{"compound": "Zn6S2SeTe3", "space_group": "Cm", "system": "neutral missing zinc atom (site 6 of 6), 36-atom supercell, elemental reference states", "method": "DFT (r2SCAN)", "formation energy [eV]": 2.5}
{"compound": "2H-NbTe2", "space_group": "P63/mmc", "system": "neutral tellurium self-interstitial, 24-atom cell, Te-rich growth conditions", "method": "r²SCAN+rVV10", "remark": "doubtful: it includes the strain energy of another functional's geometry", "formation energy [eV]": 2.1}
{"compound": "ZnGaNO", "space_group": "Pmc21", "system": "neutral gallium-on-zinc antisite, 32-atom supercell, elemental reference states", "method": "DFT-PBEsol", "formation energy [eV]": 0.3}
{"compound": "La2Y2O", "space_group": "P4/mmm", "system": "neutral Y-on-La antisite, 30-atom cell, from the pure elements", "method": "DFT (r2SCAN)", "formation energy [eV]": 0.3}
{"compound": "C15 YbFe2", "system": "neutral iron-on-ytterbium antisite, 24-atom cell, Yb-rich growth conditions", "method": "MACE-MPA-0 (machine-learned potential)", "formation energy [eV]": 0.2}
{"compound": "TaW5Mo2", "space_group": "I4/mmm", "system": "neutral missing tungsten atom (next to 8 W), 32-atom supercell, elemental reference states", "method": "hybrid DFT (HSE06)", "remark": "doubtful: it includes the strain energy of another functional's geometry", "formation energy [eV]": 5.1}
{"compound": "Pt3CuAl6", "space_group": "P3m1", "system": "neutral copper-on-aluminum antisite (site 5 of 6), 40-atom supercell, elemental reference states", "method": "hybrid DFT (HSE06)", "remark": "doubtful: it includes the strain energy of another functional's geometry", "formation energy [eV]": 1.3}
{"compound": "Ca2Ni2GaC", "space_group": "Immm", "system": "neutral gallium-on-calcium antisite, 24-atom supercell, elemental reference states", "method": "DFT (r2SCAN)", "formation energy [eV]": 2.1}
{"compound": "Sr2IrPt3Al4", "space_group": "P-4m2", "system": "neutral iridium self-interstitial, 30-atom supercell, elemental reference states", "method": "DFT-PBEsol", "remark": "doubtful: a label or description may not fit the structure that was computed", "formation energy [eV]": 2.0}
{"compound": "RuCu8Al3", "space_group": "P3m1", "system": "neutral ruthenium-on-copper antisite (site 1 of 8), 36-atom supercell, elemental reference states", "method": "BEEF-vdW", "remark": "doubtful: it includes the strain energy of another functional's geometry", "formation energy [eV]": 0.3}
{"compound": "HfTa3C4", "space_group": "Cmmm", "system": "neutral Hf vacancy, 32-atom cell, from the pure elements", "method": "MACE-MPA-0 (machine-learned potential)", "formation energy [eV]": 5.4}
{"compound": "Nb4Mo5", "space_group": "P-3m1", "system": "neutral missing molybdenum atom (next to 1 Mo and 7 Nb), 36-atom cell, Nb-rich growth conditions", "method": "WC", "remark": "doubtful: it includes the strain energy of another functional's geometry", "formation energy [eV]": 3.2}